Calculated properties

At the r2SCAN meta-GGA level, Sr3TaTi2O9 (P-3m1) shows a lattice constant a of 5.589 Å and a lattice constant c of 6.856 Å.
At the r2SCAN+rVV10 level, In substituting for W in TiW2NbSe8 (P-6m2) (12.5% In) shows a lattice constant a of 3.423 Å, a lattice constant c of 25.86 Å, a mean distance from the doped site to its 6 nearest neighbours of 2.681 Å and a change in volume per atom of 2.039 %.
At the r2SCAN meta-GGA level, SrPt5Sb (P-1) shows a lattice constant a of 5.381 Å, a lattice constant b of 5.396 Å and a lattice constant c of 10.76 Å.
According to r2SCAN meta-GGA, NbPd2 (Immm) has a lattice constant a of 2.827 Å, a lattice constant b of 3.928 Å, a lattice constant c of 8.415 Å, a density of 10.87 g/cm³, a mean distance to the nearest neighbour of 2.795 Å and a shortest distance between two atoms of 2.795 Å.